- PrNi5Sn [P63/mmc]: r2SCAN modulus of rigidity 50 GPa, Young's modulus of elasticity 135 GPa
- SrInP [#62]: r2SCAN modulus of rigidity 27 GPa, Young's modulus of elasticity 68 GPa
- Zr16GeSi7 [#97]: r2SCAN modulus of rigidity 96 GPa, Young's modulus of elasticity 231 GPa
- Ba3HgIn [#26]: r2SCAN+rVV10 modulus of rigidity 6 GPa, Young's modulus of elasticity 17 GPa
- CaSc2S4 [#62]: r2SCAN+rVV10 modulus of rigidity 42 GPa, Young's modulus of elasticity 107 GPa
- LiCePd2As2 [#164]: r2SCAN modulus of rigidity 33 GPa, Young's modulus of elasticity 89 GPa
- TiTaC2 [P4/mmm]: r2SCAN modulus of rigidity 229 GPa, Young's modulus of elasticity 550 GPa
- Ti7Sn4 [#12]: r2SCAN+rVV10 modulus of rigidity 61 GPa, Young's modulus of elasticity 154 GPa
- Ti5N2 [C2/c]: r2SCAN modulus of rigidity 97 GPa, Young's modulus of elasticity 247 GPa
- beta-magnesium pyrophosphate [#12]: r2SCAN+rVV10 modulus of rigidity 73 GPa, Young's modulus of elasticity 185 GPa
- Cu24MnSn3W4S32 [#121]: r2SCAN modulus of rigidity 24 GPa, Young's modulus of elasticity 64 GPa
- TaRh [P4/mmm]: PBEsol modulus of rigidity 95 GPa, Young's modulus of elasticity 255 GPa
- Os5Pt [Cmmm]: r2SCAN modulus of rigidity 242 GPa, Young's modulus of elasticity 603 GPa
- ScAl7N8 [Cm]: r2SCAN modulus of rigidity 109 GPa, Young's modulus of elasticity 276 GPa
- In31SnN32 [#221]: r2SCAN modulus of rigidity 107 GPa, Young's modulus of elasticity 270 GPa
- Sc3HgS [#62]: r2SCAN+rVV10 modulus of rigidity 48 GPa, Young's modulus of elasticity 122 GPa